Formula; Case; expt.; Functional; Result
antifluorite Na₂Te; r2SCAN+rVV10 optimized structure; -; r²SCANh; theoretical least direct gap 3.18 eV
antifluorite Be₂B; -; shear modulus = 123 GPa (ceramic, ultrasonic velocity); HSEsol; "isotropic shear modulus 110 GPa; isotropic Young's modulus 266 GPa; isotropic Poisson's ratio 0.209; elastic constant C11 260 GPa; elastic constant C12 99.0 GPa; elastic constant C13 99.0 GPa"